First-principles data

| Crystal | Space group | Functional | Small-sphere absorption in water over the 400–700 nm range [μm²/μm³] | Small-sphere absorption in water over the 700–1350 nm range [μm²/μm³] |
|---|---|---|---|---|
| CaPd3Sn2 | P6/mmm, #191 | r2SCAN | 22 | 7.5 |